Computed values

iron copper selenide Fe5CuSe6 (space group R-3) / DFT-r2SCAN / net magnetic moment μ 1.26 Bohr magnetons per atom
Na4SiCO6 (space group C2) / HSE03 / calculated VBM–CBM gap 4.36 eV
ordered NiGe0.5Si0.5 (space group P21) / DFT-PBEsol / density of states within about 0.2 eV of the Fermi energy 0.360 states/eV per atom
Hf2S3Se, sheet / DFT-PBEsol / valence band maximum below the vacuum level 5.94 eV